First-principles data

According to PBEsol, cubic HfCoSi (No. 216) has a net magnetization of 0.26 μB/atom.

According to PBE, hexagonal Hf$_3$Ru$_3$As$_2$P (No. 174) (+3% (11$\bar{2}$0) biaxial strain, out-of-plane dimension fixed) has an electronic density of states near the Fermi level (within about 0.2 eV) of 0.554 states/eV per atom.